HSE06 hybrid DFT gives V_O + 2 H near the a-Al2O3/a-InGa3Zn2O8 interface (2.6 angstroms inside the InGa3Zn2O8 (amorphous) from interface 1) (remark: one site in one model; includes a wider rearrangement of the stack; a lower structure may be missing; the passivant doesn't stay bonded at the defect; an unsure charge correction; its depth differs with its charge; not checked against measurements) a binding energy of 2 H atoms relative to separate interstitials 5.5 Å into amorphous InGa3Zn2O8 (positive if bound), Fermi level at the amorphous InGa3Zn2O8 valence-band edge of -0.53 eV and a binding energy relative to 2 separated H interstitials 5.5 Å deep in amorphous InGa3Zn2O8 (positive for binding), with the Fermi level at the a-InGa3Zn2O8 midgap of -0.53 eV.